Simulation summary

Crystal; Case; Functional; Remark; ΔE‡ (forward) [eV]; Back-reaction barrier, E_b,rev [eV]; Total-energy change from initial to final state [eV]
near-interface Si dangling bond backed by three C, SiO2 on the polar faces of 4H-SiC, model 3; 0.6 Å into the 4H-SiC from interface 1, the Si face, (0001), of 4H-SiC against SiO2, total charge 0, reaction: Si• + NH3 → Si-NH2 + H; DFT-HSE06; "one path at one site in one model; the dangling bond's spin starts on another atom; the bonds that change differ from those named; the released atom ends up bonded, not free; not checked against measurements"; 0.75; 1.69; -0.94